Computed values

Ca2FeH6 [Fm-3m, cubic] by r2SCAN -> volume 9.4 Å³ per atom
Rb2MnInBr6 [Fm-3m] by r²SCAN+U+rVV10 -> formation energy -1.42 eV per atom